First-principles data

orthorhombic FePd5Cu6 (space group #71) by r2SCAN → zz component of the Fe electric-field-gradient tensor in its principal axis system 5.29 ×10²¹ V/m², ηQ(Fe) 0.04
K2PtCl4 (space group P4/mmm) by r²SCAN+rVV10 → zz component of the K electric-field-gradient tensor in its principal axis system 0.39 ×10²¹ V/m², ηQ(K) 0.83, magnitude of CQ(K) 0.564 MHz, highest-frequency K NQR line 0.313 MHz, zz component of the Cl electric-field-gradient tensor in its principal axis system 19.2 ×10²¹ V/m², ηQ(Cl) 0.09
TlMo3Te3 (space group P63/m) by r²SCAN+rVV10 → zz component of the Mo electric-field-gradient tensor in its principal axis system -7.02 ×10²¹ V/m², ηQ(Mo) 0.41, magnitude of CQ(Mo) 3.74 MHz, highest-frequency Mo NQR line 1.09 MHz, zz component of the Te electric-field-gradient tensor in its principal axis system -14.5 ×10²¹ V/m², ηQ(Te) 0.97
cubic TaSn (space group #198) by r2SCAN → zz component of the Ta electric-field-gradient tensor in its principal axis system 0.86 ×10²¹ V/m², ηQ(Ta) 0.00, magnitude of CQ(Ta) 66.2 MHz, highest-frequency Ta NQR line 14.2 MHz, zz component of the Sn electric-field-gradient tensor in its principal axis system -11.9 ×10²¹ V/m², ηQ(Sn) 0.00
Hf4Ni2Al5 (space group P2/m) by r2SCAN → zz component of the Ni electric-field-gradient tensor in its principal axis system 5.33 ×10²¹ V/m², ηQ(Ni) 0.72, magnitude of CQ(Ni) 20.9 MHz, highest-frequency Ni NQR line 11.3 MHz
triclinic RbH2TeCl8 (space group #2) by r²SCAN+rVV10 → zz component of the Rb electric-field-gradient tensor in its principal axis system -4.63 ×10²¹ V/m², ηQ(Rb) 0.75, magnitude of CQ(Rb) 15.0 MHz, highest-frequency Rb NQR line 8.14 MHz, zz component of the H electric-field-gradient tensor in its principal axis system 2.22 ×10²¹ V/m², ηQ(H) 0.02
orthorhombic BaCu2Zn (space group #59) by r2SCAN → zz component of the Ba electric-field-gradient tensor in its principal axis system -13.1 ×10²¹ V/m², ηQ(Ba) 0.08, magnitude of CQ(Ba) 74.5 MHz, highest-frequency Ba NQR line 37.3 MHz, zz component of the Cu electric-field-gradient tensor in its principal axis system 6.81 ×10²¹ V/m², ηQ(Cu) 0.09
tetragonal LaNiBN (space group #129) by r2SCAN → zz component of the La electric-field-gradient tensor in its principal axis system 0.72 ×10²¹ V/m², ηQ(La) 0.00, magnitude of CQ(La) 3.61 MHz, highest-frequency La NQR line 0.774 MHz, zz component of the Ni electric-field-gradient tensor in its principal axis system 3.67 ×10²¹ V/m², ηQ(Ni) 0.00
LaMgZr2 (space group P4mm) by r2SCAN → zz component of the La electric-field-gradient tensor in its principal axis system -19.5 ×10²¹ V/m², ηQ(La) 0.00, magnitude of CQ(La) 97.3 MHz, highest-frequency La NQR line 20.8 MHz, zz component of the Mg electric-field-gradient tensor in its principal axis system -0.62 ×10²¹ V/m², ηQ(Mg) 0.00
trigonal CrFeGaC (space group #164) by r2SCAN → zz component of the Cr electric-field-gradient tensor in its principal axis system 1.30 ×10²¹ V/m², ηQ(Cr) 0.00, magnitude of CQ(Cr) 4.73 MHz, highest-frequency Cr NQR line 2.36 MHz, zz component of the Fe electric-field-gradient tensor in its principal axis system -5.19 ×10²¹ V/m², ηQ(Fe) 0.00
Ba2Pt3O8 (space group R-3m) by r2SCAN → zz component of the Ba electric-field-gradient tensor in its principal axis system -25.6 ×10²¹ V/m², ηQ(Ba) 0.00, magnitude of CQ(Ba) 146 MHz, highest-frequency Ba NQR line 73.1 MHz
rhombohedral NiPd2Sn4 (space group #166) by r2SCAN → zz component of the Ni electric-field-gradient tensor in its principal axis system -3.75 ×10²¹ V/m², ηQ(Ni) 0.00, magnitude of CQ(Ni) 14.7 MHz, highest-frequency Ni NQR line 7.35 MHz, zz component of the Pd electric-field-gradient tensor in its principal axis system -4.13 ×10²¹ V/m², ηQ(Pd) 0.00
C16H20CuN14 (space group P-1) by r²SCAN+rVV10 → zz component of the Cu electric-field-gradient tensor in its principal axis system -8.50 ×10²¹ V/m², ηQ(Cu) 0.07, magnitude of CQ(Cu) 45.2 MHz, highest-frequency Cu NQR line 22.6 MHz
tetragonal Ba2MnSi2O7 (space group #136) by r²SCAN+U → zz component of the Mn electric-field-gradient tensor in its principal axis system 3.87 ×10²¹ V/m², ηQ(Mn) 0.00, magnitude of CQ(Mn) 30.9 MHz, highest-frequency Mn NQR line 9.27 MHz, zz component of the Si electric-field-gradient tensor in its principal axis system 3.36 ×10²¹ V/m², ηQ(Si) 0.65
tetragonal AcZnAl3 (space group #107) by r2SCAN → zz component of the Ac electric-field-gradient tensor in its principal axis system 9.94 ×10²¹ V/m², ηQ(Ac) 0.00
tetragonal LaFe2SiB (space group #107) by r2SCAN → zz component of the La electric-field-gradient tensor in its principal axis system -12.6 ×10²¹ V/m², ηQ(La) 0.00, magnitude of CQ(La) 62.9 MHz, highest-frequency La NQR line 13.5 MHz, zz component of the Fe electric-field-gradient tensor in its principal axis system -1.84 ×10²¹ V/m², ηQ(Fe) 0.95